DFT results

formula, functional, remark, result
isolated Ir adatom on Mo(110) under 3% biaxial compressive strain, transition-state theory on PBEsol with r2SCAN+rVV10's prefactor, not checked against measurements, rate per path of hopping in the easiest direction (25 °C) 0.0067 s⁻¹; rate per path of hopping in the easiest direction (100 °C) 5.1 s⁻¹; rate per path of hopping in the easiest direction (250 °C) 9800 s⁻¹; rate per path of hopping in the easiest direction (400 °C) 650000 s⁻¹
single Si adatom on clean TiN(100), transition-state theory on RPBE with r2SCAN+rVV10's prefactor, the same calculation in r2SCAN+rVV10 missed its lab check on barriers, rate per path of hopping in the easiest direction (25 °C) 0.025 s⁻¹; rate per path of hopping in the easiest direction (100 °C) 17 s⁻¹; rate per path of hopping in the easiest direction (250 °C) 30000 s⁻¹; rate per path of hopping in the easiest direction (400 °C) 1.9e+06 s⁻¹
isolated Ru adatom on Cu(100) under 3% biaxial compressive strain, transition-state theory on r2SCAN+rVV10, not checked against measurements, rate per path of hopping in the easiest direction (25 °C) 26 s⁻¹; rate per path of hopping in the easiest direction (100 °C) 4500 s⁻¹; rate per path of hopping in the easiest direction (250 °C) 1.6e+06 s⁻¹; rate per path of hopping in the easiest direction (400 °C) 4.3e+07 s⁻¹
lone Ru ad-atom on Ni(100), transition-state theory on RPBE, the same calculation in r2SCAN+rVV10 missed its lab check on barriers, rate per path of hopping in the easiest direction (25 °C) 0.014 s⁻¹; rate per path of hopping in the easiest direction (100 °C) 10 s⁻¹; rate per path of hopping in the easiest direction (250 °C) 20000 s⁻¹; rate per path of hopping in the easiest direction (400 °C) 1.3e+06 s⁻¹
single copper adatom on Co(0001) whose surface layer is a quarter Pt, transition-state theory on RPBE, not checked against measurements; the added element's arrangement is assumed, rate per path of hopping in the easiest direction (25 °C) 6.6e+09 s⁻¹; rate per path of hopping in the easiest direction (100 °C) 1.9e+10 s⁻¹; rate per path of hopping in the easiest direction (250 °C) 6.5e+10 s⁻¹
a single Ru adatom on Rh(111) with a quarter monolayer of I, transition-state theory on RPBE, "not checked against measurements; the adatom is metastable, as it's lower once it enters or rearranges the surface; functionals disagree on its spin; the added element's arrangement is assumed; the prefactor is assumed, and may be tenfold off", rate per path of hopping in the easiest direction (25 °C) 2.2e+06 s⁻¹; rate per path of hopping in the easiest direction (100 °C) 5.4e+07 s⁻¹; rate per path of hopping in the easiest direction (250 °C) 2.3e+09 s⁻¹; rate per path of hopping in the easiest direction (400 °C) 1.9e+10 s⁻¹
"lone H adatom on pristine Si(100) (asymmetric dimers, p(2×2) periodicity)", transition-state theory on rev-vdW-DF2 with r2SCAN+rVV10's prefactor, the same calculation in r2SCAN+rVV10 missed its lab check on barriers; the search for paths was incomplete, rate per path of hopping in the easiest direction (25 °C) 2.2e-14 s⁻¹; rate per path of hopping in the easiest direction (100 °C) 5.4e-09 s⁻¹; rate per path of hopping in the easiest direction (250 °C) 0.0079 s⁻¹; rate per path of hopping in the easiest direction (400 °C) 21 s⁻¹
a single Co adatom on bare AlN(10-10), transition-state theory on rev-vdW-DF2 with r2SCAN+rVV10's prefactor, the same calculation in r2SCAN+rVV10 missed its lab check on barriers; assumes that the spin changes freely along the path; functionals disagree on its spin, rate per path of hopping in the easiest direction (25 °C) 38000 s⁻¹; rate per path of hopping in the easiest direction (100 °C) 1.4e+06 s⁻¹; rate per path of hopping in the easiest direction (250 °C) 8.8e+07 s⁻¹; rate per path of hopping in the easiest direction (400 °C) 8.7e+08 s⁻¹
"a single Mo adatom on bare tetragonal W2N(001), of the β-Mo2N type", transition-state theory on r2SCAN+rVV10 with rev-vdW-DF2's prefactor, "this method missed its lab check on barriers; the adatom is metastable, as it's lower once it enters or rearranges the surface; the slab's magnetism may be an artefact; the surface is metastable, as it has a lower form", rate per path of hopping in the easiest direction (25 °C) 6.8e-05 s⁻¹; rate per path of hopping in the easiest direction (100 °C) 0.13 s⁻¹; rate per path of hopping in the easiest direction (250 °C) 760 s⁻¹; rate per path of hopping in the easiest direction (400 °C) 91000 s⁻¹
single copper adatom on W(110) whose surface layer is a quarter Mn, transition-state theory on PBEsol, not checked against measurements; a lower route may have been missed; the added element's arrangement is assumed, rate per path of hopping in the easiest direction (25 °C) 75000 s⁻¹; rate per path of hopping in the easiest direction (100 °C) 2.3e+06 s⁻¹; rate per path of hopping in the easiest direction (250 °C) 1.1e+08 s⁻¹; rate per path of hopping in the easiest direction (400 °C) 1e+09 s⁻¹
a single Ru adatom on Ta(110) with Cr in a quarter of its top layer, transition-state theory on RPBE with PBEsol's prefactor, not checked against measurements; the added element's arrangement is assumed, rate per path of hopping in the easiest direction (25 °C) 3.1e-06 s⁻¹; rate per path of hopping in the easiest direction (100 °C) 0.012 s⁻¹; rate per path of hopping in the easiest direction (250 °C) 140 s⁻¹; rate per path of hopping in the easiest direction (400 °C) 26000 s⁻¹
isolated Cu adatom on a pseudomorphic Mo monolayer on Ru(0001), transition-state theory on RPBE with r2SCAN+rVV10's prefactor, not checked against measurements; the added element's arrangement is assumed, rate per path of hopping in the easiest direction (25 °C) 8.7e+10 s⁻¹
"one Ir atom adsorbed on bare NiSi(010) (Pnma, b < a and b < c)", transition-state theory on RPBE with r2SCAN+rVV10's prefactor, "the same calculation in r2SCAN+rVV10 missed its lab check on barriers; the adatom is metastable, as it's lower once it enters or rearranges the surface; probably depends on the cell's size; the thin slab distorts; the surface is metastable, as it has a lower form", rate per path of hopping in the easiest direction (25 °C) 3.3e-15 s⁻¹; rate per path of hopping in the easiest direction (100 °C) 9e-10 s⁻¹; rate per path of hopping in the easiest direction (250 °C) 0.0014 s⁻¹; rate per path of hopping in the easiest direction (400 °C) 3.9 s⁻¹
single Co adatom on monolayer h-BN, transition-state theory on rev-vdW-DF2 with r2SCAN+rVV10's prefactor, the same calculation in r2SCAN+rVV10 missed its lab check on barriers, rate per path of hopping in the easiest direction (25 °C) 4e+10 s⁻¹; rate per path of hopping in the easiest direction (100 °C) 1e+11 s⁻¹
lone W ad-atom on Pt(111), transition-state theory on PBEsol with r2SCAN+rVV10's prefactor, the same calculation in r2SCAN+rVV10 missed its lab check on barriers, rate per path of hopping in the easiest direction (25 °C) 370000 s⁻¹; rate per path of hopping in the easiest direction (100 °C) 9.7e+06 s⁻¹; rate per path of hopping in the easiest direction (250 °C) 4.1e+08 s⁻¹; rate per path of hopping in the easiest direction (400 °C) 3.2e+09 s⁻¹
lone Ag ad-atom on Ir(111), transition-state theory on r2SCAN+rVV10, this method missed its lab check on barriers, rate per path of hopping in the easiest direction (25 °C) 1.8e+10 s⁻¹; rate per path of hopping in the easiest direction (100 °C) 4.2e+10 s⁻¹
single Mo adatom on a MoTe₂ monolayer, transition-state theory on HSE06//r2SCAN+rVV10 with r2SCAN+rVV10's prefactor, "the same calculation in r2SCAN+rVV10 missed its lab check on barriers; the adatom is metastable, as it's lower once it enters or rearranges the surface; functionals disagree on its spin", rate per path of hopping in the easiest direction (25 °C) 5.7e+09 s⁻¹; rate per path of hopping in the easiest direction (100 °C) 2e+10 s⁻¹; rate per path of hopping in the easiest direction (250 °C) 8.1e+10 s⁻¹
single Ru adatom on clean MgO(100), transition-state theory on r2SCAN+rVV10, this method missed its lab check on barriers; assumes that the spin changes freely along the path, rate per path of hopping in the easiest direction (25 °C) 1.4e+07 s⁻¹; rate per path of hopping in the easiest direction (100 °C) 1.5e+08 s⁻¹; rate per path of hopping in the easiest direction (250 °C) 2.4e+09 s⁻¹; rate per path of hopping in the easiest direction (400 °C) 1.1e+10 s⁻¹
"single W adatom on diamond(111), with one H on each top C atom", transition-state theory on PBEsol, "the same calculation in r2SCAN+rVV10 missed its lab check on barriers; a lower site between the capping atoms may have been missed; the prefactor is assumed, and may be tenfold off; only a scale, as the barrier is under 3 kT", rate per path of hopping in the easiest direction (25 °C) 4.6e+12 s⁻¹; rate per path of hopping in the easiest direction (100 °C) 6.1e+12 s⁻¹; rate per path of hopping in the easiest direction (250 °C) 9.1e+12 s⁻¹; rate per path of hopping in the easiest direction (400 °C) 1.2e+13 s⁻¹
single F adatom on clean α-Al₂O₃(0001), transition-state theory on r2SCAN+rVV10, this method missed its lab check on barriers; may depend on the cell and k-mesh, rate per path of hopping in the easiest direction (25 °C) 1.5e-28 s⁻¹; rate per path of hopping in the easiest direction (100 °C) 2.3e-20 s⁻¹; rate per path of hopping in the easiest direction (250 °C) 5.1e-11 s⁻¹; rate per path of hopping in the easiest direction (400 °C) 7.8e-06 s⁻¹